Formula & Space group & Case & Method & Result \\
\hline
AlGaSe3 & #8 & (010) slab, 5.7 Å slab & GGA-PBEsol & ionization energy 5.37 eV \\
wurtzite magnesium telluride & - & (10-10) slab, 4.0 Å slab & PET-OMAD-S (machine-learned potential) & surface energy σ 0.29 J/m2 \\
Zn3MgO4 & #221 & neutral magnesium-site vacancy, periodic cell with 32 atoms & GGA-PBEsol & avg. 1NN radial relaxation around the defect (+ outward, − inward) 0.118 angstrom; largest displacement of a host atom 0.118 angstrom \\
Al3In3P3SbAs2 & #6 & - & PET-OMat-S (machine-learned potential) & V/N 25.7 A^3/atom \\